DFT results

PBE predicts that a two-dimensional structure of VSeTe has a maximum atom-resolved spin moment of 1.011 μB.
rev-vdW-DF2 gives CaSnZnO3 (P4mm, tetragonal) a lattice parameter a of 3.941 Å, a unit-cell edge length c of 12.06 Å, a mass density of 4.827 g/cc and an average nearest-neighbour interatomic distance of 2.133 Å.
PET-OMat-S (machine-learned potential) predicts that ZrNbSi2 (Pmc21) has a lowest optical phonon frequency at Γ (imaginary shown as negative) of 114.5 1/cm.
PBEsol predicts that α-Ti (P63/mmc) (remark: doubtful) has an avg. Fermi velocity vF of 2.547 10⁵ m/s.
PBEsol gives NbMnC (Pnc2, orthorhombic) (uniaxial [001] strain of +3.6%, laterally clamped) a net magnetization of 0.56 μB/atom.
PBEsol predicts that Ag5InPO6 (P312, trigonal) has an atomic volume of 12.5 Å³ per atom.
MACE-MPA-0 (machine-learned potential) predicts that Be3HgO4 (I-42m, tetragonal) has an atomic volume of 9.2 Å³ per atom.
GFN1-xTB (tight binding) gives In2PAs (P-4m2) (+1.6% biaxial strain in the (110) plane, other dimensions held) (remark: without LO-TO splitting) a highest-frequency Γ mode without LO–TO splitting of 309 1/cm.